Computed values

HISS gives Sr substituting for Ba (site 1 of 2) in 6H-BaRuO3 in P63/mmc (1 in 6) an average DOS within approximately ±0.4 eV of the Fermi level of 0.187 states/eV per atom.
DFT-r2SCAN predicts that Ni4Au2Cu2Ag in Cm has an average DOS within approximately ±0.4 eV of the Fermi level of 0.911 states/eV per atom, a spin polarization near the Fermi level of -55.46 %, a maximum local spin moment of 0.510 Bohr magnetons and an enthalpy of mixing ΔH_mix from the C2/m end members Ni4Au2Ag3 and Ni4Au2Cu3 of 11.85 meV per atom.
DFT (LDA) predicts that an In_Bi center in Y6CuBi2 in P31m (1-in-6 replacement) (remark: doubtful: a missing or small moment may come from starting with too little spin, or none) has an average DOS within approximately ±0.4 eV of the Fermi level of 1.425 states/eV per atom, a total spin magnetic moment of the cell of 0.001 Bohr magnetons and a maximum local spin moment of 0.000 Bohr magnetons.
DFT-HSE06 predicts that TiHf2NbO8 in P1 has an average DOS within approximately ±0.4 eV of the Fermi level of 0.063 states/eV per atom, a spin polarization near the Fermi level of 76.84 % and a maximum local spin moment of 0.677 Bohr magnetons.
r²SCAN+D3(BJ)+SOC gives a Hf_Zr^0 center in HfZrNb2N4 in P-6m2 (32 atoms/cell) an average DOS within approximately ±0.4 eV of the Fermi level of 0.359 states/eV per atom.
DFT (LDA) predicts that a neutral O vacancy (next to 4 La) in La6ZrO12 in R-3 (38-atom cell) has an average DOS within approximately ±0.4 eV of the Fermi level of 0.859 states/eV per atom.
DFT-HSE06 gives a Cd_La center in T′-phase La2CuO4 (1-in-10 replacement) an average DOS within approximately ±0.4 eV of the Fermi level of 0.168 states/eV per atom.
DFT-r2SCAN predicts that a Gd_Y center in perovskite YTiO3 in Pnma (1-in-8 replacement) has an average DOS within approximately ±0.4 eV of the Fermi level of 0.199 states/eV per atom, a spin polarization near the Fermi level of 97.48 %, a total spin magnetic moment of the cell of 15 Bohr magnetons and a maximum local spin moment of 6.943 Bohr magnetons.
TM predicts that Mg7Ga4 in P-6m2 has an average DOS within approximately ±0.4 eV of the Fermi level of 0.320 states/eV per atom.
MS-B86bl gives a Ga_Al center in NiAl in I41/amd (1-in-18 replacement) an average DOS within approximately ±0.4 eV of the Fermi level of 0.268 states/eV per atom.
MS2 predicts that NbC2 in P63/mmc has an average DOS within approximately ±0.4 eV of the Fermi level of 0.361 states/eV per atom.
BEEF-vdW predicts that a Mg_Ag center (site 2 of 3) in Ag5Cu3 in R-3m (1-in-20 replacement) has an average DOS within approximately ±0.4 eV of the Fermi level of 0.285 states/eV per atom.
vdW-DF-cx gives Ba2Au4ZnGa3 in C222 an average DOS within approximately ±0.4 eV of the Fermi level of 0.523 states/eV per atom.
HISS predicts that a Pb_Ge center (site 1 of 2) in Ge3Te4 in R-3m (1-in-12 replacement) has an average DOS within approximately ±0.4 eV of the Fermi level of 0.441 states/eV per atom.
DFT-PBEsol predicts that a Ca_As^0 center in CaYNi2As2 in P63/mmc (36 atoms/cell) has an average DOS within approximately ±0.4 eV of the Fermi level of 0.517 states/eV per atom.
DFT-HSE06 predicts that Hf3Nb6Al5Hg in Cmmm (short dopant–dopant distance) has an average DOS within approximately ±0.4 eV of the Fermi level of 0.557 states/eV per atom.
DFT-r2SCAN predicts that NbMoN2 in P-6m2 has an average DOS within approximately ±0.4 eV of the Fermi level of 0.432 states/eV per atom.
OFR2 gives a Re_Hf center in Hf2S in P63/mmc (1-in-16 replacement) an average DOS within approximately ±0.4 eV of the Fermi level of 0.342 states/eV per atom.
DFT-HSE06 predicts that a V_N^0 center (next to 1 Nb and 5 Zr) in Zr5NbCN5 in P4/mmm (48 atoms/cell) has an average DOS within approximately ±0.4 eV of the Fermi level of 0.253 states/eV per atom.
SCAN+rVV10 gives an As_Mn center in Heusler Co2MnGa in Fm-3m (with 12.5% arsenic) an average DOS within approximately ±0.4 eV of the Fermi level of 0.652 states/eV per atom, a spin polarization near the Fermi level of 18.26 %, a total spin magnetic moment of the cell of 33.69 Bohr magnetons and a maximum local spin moment of 3.124 Bohr magnetons.
MS-B86bl predicts that Ca9In4 in I4/m has an average DOS within approximately ±0.4 eV of the Fermi level of 0.782 states/eV per atom.
optB88-vdW predicts that a V_Pd^0 center (site 1 of 2) in Pd2Ni12Ge7 in P-6 (42 atoms/cell) has an average DOS within approximately ±0.4 eV of the Fermi level of 0.444 states/eV per atom.
DFT-HSE06 predicts that In2SbSe in C2/m has an average DOS within approximately ±0.4 eV of the Fermi level of 0.263 states/eV per atom.
DFT-HSE06 predicts that YGeBi in Cmcm (remark: doubtful) has an average DOS within approximately ±0.4 eV of the Fermi level of 0.294 states/eV per atom.